vanadium rhodium antimonide (VRhSb) (#216) (at a pressure of 7.5 GPa) was studied in DFT-PBEsol (remark: without LO-TO splitting), where its highest-frequency Γ mode without LO–TO splitting equals 247 cm⁻¹. calcium iridium hydride (Ca2IrH5) (#107) (in the Sr2IrH5 lattice) was studied in vdW-DF-C09 (remark: without LO-TO splitting), where its highest-frequency Γ mode without LO–TO splitting equals 1935 cm⁻¹.